DFT results

Formula	System	Functional	Remark	Result
a 6-atom Bi cluster on Si(100)-(2×1), with one H on each dimer atom	lowest form found, unreacted with the surface	rev-vdW-DF2	the same calculation in r2SCAN+rVV10 missed its lab check; rests on an intact structure that is metastable against reacting with the surface	average adatom–adatom binding energy per atom of the cluster, isolated-adatom reference (positive = attractive) 2.06 eV; adatom detachment energy (one atom, final state an isolated adatom) 2.66 eV; fragmentation energy into adsorbed clusters of 3 and 3 atoms 2.76 eV
Ru 4-atom cluster supported on TiN(111) with a complete O layer occupying the next layer of N sites	lowest form found, unreacted with the surface	RPBE	the same calculation in r2SCAN+rVV10 missed its lab check; an idealized termination	average adatom–adatom binding energy per atom of the cluster, isolated-adatom reference (positive = attractive) 1.07 eV; adatom detachment energy (one atom, final state an isolated adatom) 2.02 eV; energy per metal atom referenced to the bulk phase of the metal 2.80 eV; average energy per atom needed to remove all atoms of the cluster from the surface to vacuum as free atoms 3.17 eV
Ag_3 cluster on the clean m-HfO2(-111) surface	lowest form found, unreacted with the surface	r²SCAN+rVV10	this method missed its lab check	average adatom–adatom binding energy per atom of the cluster, isolated-adatom reference (positive = attractive) 0.82 eV; adatom detachment energy (one atom, final state an isolated adatom) 0.76 eV; energy per metal atom referenced to the bulk phase of the metal 1.37 eV; average energy per atom needed to remove all atoms of the cluster from the surface to vacuum as free atoms 1.80 eV
a 2-atom Rh cluster on bare β-Mo2N(001)	lowest form found, unreacted with the surface	RPBE	the same calculation in r2SCAN+rVV10 missed its lab check; rests on an intact structure that is metastable against reacting with the surface	average adatom–adatom binding energy per atom of the cluster, isolated-adatom reference (positive = attractive) -0.40 eV; adatom detachment energy (one atom, final state an isolated adatom) -0.80 eV; energy per metal atom referenced to the bulk phase of the metal 0.79 eV; average energy per atom needed to remove all atoms of the cluster from the surface to vacuum as free atoms 4.19 eV
6-atom cobalt cluster supported on monolayer HfS2 in the 1T phase	lowest form found, unreacted with the surface	r²SCAN+rVV10	this method missed its lab check; a larger cell may hold a lower, longer shape; rests on an intact structure that is metastable against reacting with the surface	average adatom–adatom binding energy per atom of the cluster, isolated-adatom reference (positive = attractive) -0.19 eV; adatom detachment energy (one atom, final state an isolated adatom) -0.25 eV; average energy per atom needed to remove all atoms of the cluster from the surface to vacuum as free atoms 3.36 eV; fragmentation energy into adsorbed clusters of 4 and 2 atoms -0.39 eV; fragmentation energy into adsorbed clusters of 3 and 3 atoms -0.21 eV
palladium cluster (n = 2) on a monolayer WSe2 support	lowest form found, unreacted with the surface	rev-vdW-DF2	the same calculation in r2SCAN+rVV10 missed its lab check	average adatom–adatom binding energy per atom of the cluster, isolated-adatom reference (positive = attractive) 0.07 eV; adatom detachment energy (one atom, final state an isolated adatom) 0.13 eV; energy per metal atom referenced to the bulk phase of the metal 1.99 eV; average energy per atom needed to remove all atoms of the cluster from the surface to vacuum as free atoms 2.03 eV
Ni2/Ag(111)	lowest form found, unreacted with the surface	RPBE	the same calculation in r2SCAN+rVV10 missed its lab check	average adatom–adatom binding energy per atom of the cluster, isolated-adatom reference (positive = attractive) 0.34 eV; adatom detachment energy (one atom, final state an isolated adatom) 0.68 eV; energy per metal atom referenced to the bulk phase of the metal 1.74 eV; average energy per atom needed to remove all atoms of the cluster from the surface to vacuum as free atoms 2.39 eV
a 6-atom Sn cluster on Ru(0001)	lowest form found, unreacted with the surface	RPBE	the same calculation in r2SCAN+rVV10 missed its lab check	average adatom–adatom binding energy per atom of the cluster, isolated-adatom reference (positive = attractive) 0.11 eV; adatom detachment energy (one atom, final state an isolated adatom) 0.09 eV; average energy per atom needed to remove all atoms of the cluster from the surface to vacuum as free atoms 3.99 eV; fragmentation energy into adsorbed clusters of 4 and 2 atoms 0.05 eV; fragmentation energy into adsorbed clusters of 3 and 3 atoms -0.02 eV
4-atom Cu cluster on the bare RuO2(110) surface	lowest form found, unreacted with the surface	PBEsol	the same calculation in r2SCAN+rVV10 missed its lab check; the slab's magnetism may be an artefact	average adatom–adatom binding energy per atom of the cluster, isolated-adatom reference (positive = attractive) 0.89 eV; adatom detachment energy (one atom, final state an isolated adatom) 1.45 eV; energy per metal atom referenced to the bulk phase of the metal 0.73 eV; average energy per atom needed to remove all atoms of the cluster from the surface to vacuum as free atoms 3.35 eV; fragmentation energy into adsorbed clusters of 2 and 2 atoms 0.61 eV
Al_5 on clean α-Al2O3(0001)	lowest form found, unreacted with the surface	PBEsol	the same calculation in r2SCAN+rVV10 missed its lab check	average adatom–adatom binding energy per atom of the cluster, isolated-adatom reference (positive = attractive) 0.54 eV; adatom detachment energy (one atom, final state an isolated adatom) 0.89 eV; energy per metal atom referenced to the bulk phase of the metal 0.53 eV; average energy per atom needed to remove all atoms of the cluster from the surface to vacuum as free atoms 3.28 eV; fragmentation energy into adsorbed clusters of 3 and 2 atoms 1.68 eV
supported Al_4 cluster on bare θ-TaN(0001), Ta-terminated	lowest form found, unreacted with the surface	RPBE	the same calculation in r2SCAN+rVV10 missed its lab check; a larger cell may hold a lower, longer shape	average adatom–adatom binding energy per atom of the cluster, isolated-adatom reference (positive = attractive) 0.33 eV; adatom detachment energy (one atom, final state an isolated adatom) 0.33 eV; energy per metal atom referenced to the bulk phase of the metal -0.63 eV; average energy per atom needed to remove all atoms of the cluster from the surface to vacuum as free atoms 3.79 eV; fragmentation energy into adsorbed clusters of 2 and 2 atoms 0.80 eV
Cu5/Mo(110)	lowest form found, unreacted with the surface	r²SCAN+rVV10	this method missed its lab check	average adatom–adatom binding energy per atom of the cluster, isolated-adatom reference (positive = attractive) 0.30 eV; adatom detachment energy (one atom, final state an isolated adatom) 0.41 eV; energy per metal atom referenced to the bulk phase of the metal 0.08 eV; average energy per atom needed to remove all atoms of the cluster from the surface to vacuum as free atoms 4.05 eV; fragmentation energy into adsorbed clusters of 3 and 2 atoms 0.61 eV
Pt3/Cu(100)	lowest form found, unreacted with the surface	r²SCAN+rVV10	this method missed its lab check	average adatom–adatom binding energy per atom of the cluster, isolated-adatom reference (positive = attractive) 0.32 eV; adatom detachment energy (one atom, final state an isolated adatom) 0.73 eV; energy per metal atom referenced to the bulk phase of the metal 0.38 eV; average energy per atom needed to remove all atoms of the cluster from the surface to vacuum as free atoms 5.73 eV
a 6-atom Ta cluster on bare GaN(10-10)	lowest form found, unreacted with the surface	rev-vdW-DF2	the same calculation in r2SCAN+rVV10 missed its lab check; a larger cell may hold a lower, longer shape; rests on an intact structure that is metastable against reacting with the surface; the flat form isn't level	average adatom–adatom binding energy per atom of the cluster, isolated-adatom reference (positive = attractive) 0.32 eV; adatom detachment energy (one atom, final state an isolated adatom) 0.46 eV; energy per metal atom referenced to the bulk phase of the metal 1.66 eV; average energy per atom needed to remove all atoms of the cluster from the surface to vacuum as free atoms 6.60 eV; fragmentation energy into adsorbed clusters of 4 and 2 atoms 1.63 eV; fragmentation energy into adsorbed clusters of 3 and 3 atoms 2.03 eV
Mg3/W(110)	lowest form found, unreacted with the surface	RPBE	the same calculation in r2SCAN+rVV10 missed its lab check; a much lower form may have been missed	average adatom–adatom binding energy per atom of the cluster, isolated-adatom reference (positive = attractive) 0.06 eV; adatom detachment energy (one atom, final state an isolated adatom) 0.12 eV; energy per metal atom referenced to the bulk phase of the metal -0.49 eV; average energy per atom needed to remove all atoms of the cluster from the surface to vacuum as free atoms 1.82 eV
2-atom Rh cluster on bare Si0.5Ge0.5(100), with buckled dimers (p(2×2))	lowest form found, including any reaction with the surface	r²SCAN+rVV10	this method missed its lab check; an atom lies within the surface; includes the cost of raising sunken adatoms to the surface; it reacts with the surface, and a lower structure may well be missing	average adatom–adatom binding energy per atom of the cluster, isolated-adatom reference (positive = attractive) 0.09 eV